Task: estimate the r2SCAN ΔSCF result for a tungsten divacancy in 2H-tungsten disulphide (2H polytype, at the measured lattice, charge 0, atom: W with 7 S at 2.39 to 2.83 Å, 2.8 Å from the defect) (remark: such values missed their lab check, which had only other elements).
Answer: EB(W 4f) − EB(W 4f, perfect crystal) 0.31 eV, initial-state W 4f binding-energy shift with respect to the pristine crystal 0.36 eV and core-hole screening component of the tungsten 4f XPS chemical shift vs. the defect-free crystal -0.05 eV

Task: estimate the HSE06 ΔSCF on r2SCAN geometries result for tungsten at an interstitial site in wurtzite gallium(III) nitride (P63mc) (charge +4, atom: W with 5 N at 1.78 to 2.24 Å and 5 Ga at 2.42 to 2.65 Å, part of the defect) (remark: such values missed their lab check, which had only other elements; the reference defect: metastable, as the same atoms form a lower defect).
Answer: ΔEB(W 4f) relative to W_i (q = 0) 4.70 eV

Task: estimate the HSE06 ΔSCF on r2SCAN geometries result for the hafnium vacancy adjacent to tungsten incorporated on the hafnium sublattice in baddeleyite-type hafnium dioxide (charge -2, atom: W with 7 O at 1.77 to 2.29 Å, part of the defect) (remark: such values missed their lab check, which had only other elements).
Answer: W 4f binding energy minus that of tungsten substituting for hafnium in charge state +2 -1.15 eV

Q: What does r2SCAN ΔSCF give for W on Si's site in 4H-SiC (P63mc) (4H polytype, charge +2, on the Si site with 4 C at 1.88 to 1.89 Å, atom: W with 4 C at 1.96 Å, part of the defect) (remark: such values missed their lab check, which had only other elements)?
A: The ΔEB(W 4f) relative to W_i (q = 0) is 4.26 eV, the W 4f BE shift due to initial-state effects, relative to the W_i defect at q = 0 is 4.45 eV and the W 4f XPS shift due to final-state effects (referenced to interstitial tungsten in the 0 charge state) is -0.19 eV.

Task: estimate the PBEsol ΔSCF on r2SCAN geometries result for molybdenum incorporated on the tungsten sublattice in 2H-tungsten(IV) selenide (P63/mmc) (2H polytype, at the measured lattice, charge 0, atom: W with 6 Se at 2.52 to 2.53 Å, 3.3 Å from the defect) (remark: such values missed their lab check, which had only other elements).
Answer: EB(W 4f) − EB(W 4f, perfect crystal) 0.01 eV